Simulation summary

Q: What does r²SCAN+rVV10 give for orthorhombic Be4S3O (Amm2)?
A: The harmonic mean of the directional hole effective masses is 0.547 mₑ.

Task: estimate the PET-OMAD-S (machine-learned potential) result for hexagonal ZrAuIn (P-6m2).
Answer: bulk modulus B_0 119 GPa

Q: What does DD-RSH-CAM give for hexagonal ordered Ge0.5Si0.5C (P-6m2)?
A: The calculated band gap E_g is 2.32 eV.

Task: estimate the r2SCAN result for tetragonal CaMg2Ag2 (I4/mmm) (+2% (100) biaxial strain).
Answer: electronic density of states near the Fermi level (within about 0.2 eV) 0.469 states/eV per atom